First-principles data

Task: estimate the r²SCAN shifted to the HSE06 gap result for SrCaCu2As2 [P-3m1].
Answer: n(0) 3.39, high-frequency dielectric constant ε_∞ 11.5, optical constant n at 589 nm 4.72, long-wavelength refractive-index anisotropy 0.446, refractive-index anisotropy at 589 nm 0.210 and direct-transition absorption onset at α = 1 × 10⁴ cm⁻¹ 1.13 eV

Q: What does r²SCAN+U shifted to the HSE06 gap give for CeCm3(PO4)4 [Cm]?
A: The n(0) is 1.74, the high-frequency dielectric constant ε_∞ is 3.02, the optical constant n at 589 nm is 1.75, the long-wavelength refractive-index anisotropy is 0.068, the refractive-index anisotropy at 589 nm is 0.070 and the Abbe no. is 78.